bare Mo(110) slab, reaction MoCl5 → MoCl4* + Cl* at a full inhibitor layer of pinacolborane (bound by HBpin → BC6H12O2* + ½ H2; 2.6 per nm²), cell footprint 1.54 nm², gas pressure set to 10 Pa; transition-state theory on r2SCAN+rVV10 (remark: not checked against measurements; a product has no bond to the surface, and might desorb; an unconfirmed saddle; each molecule is taken to wait as the bound ion; with estimated vibrations); log10 of the reverse rate constant in s⁻¹ (400 °C) 1.0
TiB2 in P6/mmm, hexagonal, Ni_i diffusion; DFT-r2SCAN; Bader charge of Ni (at the transition state) -0.48 e; magnetic moment of Ni (at the transition state) 0.0 μB; relaxation volume (at the transition state) 16.0 Å³; shortest Ni-Ti distance (at the transition state) 1.95 Å; shortest Ni-B distance (at the transition state) 1.95 Å
isolated C⁰–Sn⁰ atom pair, lowest state found, E(AB) − E(A) − E(B); scalar-relativistic Hartree-Fock (remark: not checked against measurements); interaction energy (0.15 Å apart) 9869.5 eV; interaction energy (0.2 Å apart) 5784.9 eV; interaction energy (0.25 Å apart) 3614.8 eV; interaction energy (0.3 Å apart) 2370.9 eV; interaction energy (0.35 Å apart) 1632.6 eV; interaction energy (0.4 Å apart) 1173.3 eV
reaction VO2Cl(g) → VO2(g) + Cl(g); PBE0-D3(BJ)//ωB97X-D3(BJ) (remark: not checked against measurements); bond dissociation energy at 0 K 4.17 eV
surface reaction COH_ads → CO_ads + H_ads on NiAl(110), Al/Ni termination; harmonic transition-state theory on RPBE//rev-vdW-DF2; log10 of the forward rate constant in s⁻¹ (200 °C) 1.0; log10 of the forward rate constant in s⁻¹ (300 °C) 3.0; log10 of the forward rate constant in s⁻¹ (400 °C) 4.5; log10 of the backward rate constant in s⁻¹ (300 °C, per site at unit coverages) -8.6
wurtzite AlN in P63mc, hexagonal, Cr substitutional on Al (Cr_Al), lowest-energy configuration for each charge state; DFT-HSE06 (remark: not checked against measurements); change in formation energy at a hydrostatic volume change of -1.5% (charge -1, Fermi level at the valence band top) 117 meV; change in formation energy at a hydrostatic volume change of +1.5% (charge -1, Fermi level at the valence band top) -117 meV; change in formation energy at -2% biaxial strain in the (001) plane (charge -1, Fermi level at the valence band top) 464 meV; change in formation energy at +2% biaxial strain in the (001) plane (charge -1, Fermi level at the valence band top) -527 meV; change in formation energy at -1% strain under uniaxial stress along [100] in the most favourable orientation (charge -1, Fermi level at the valence band top) 88 meV; change in formation energy at +1% strain under uniaxial stress along [100] in the most favourable orientation (charge -1, Fermi level at the valence band top) -96 meV
α-cristobalite SiO2(101) surface with 4.9 single silanol groups per nm², band of the Si-O stretch of OH bonded to Si (mixed with the bend of OH bonded to Si; motion of the slab's own bonds; 5 modes per cell) at the reacting site before the step O-H* + HfCl4 → O-HfCl3* + HCl, A_cell = 1.6 nm²; rev-vdW-DF2 (remark: not checked against measurements); infrared intensity (per cell, field normal to the surface) 260 km/mol
the reaction Al(CH3)2ClI* → Al(CH3)ClI* + CH3* on Al/Sc-terminated Al3Sc(111); r2SCAN+rVV10//rev-vdW-DF2 (remark: the same calculation in rev-vdW-DF2 missed its lab check; a lower path, on which other bonds change too, may exist; the saddle is mainly another motion than the bond's breaking); activation barrier from the adsorbed reactant 1.01 eV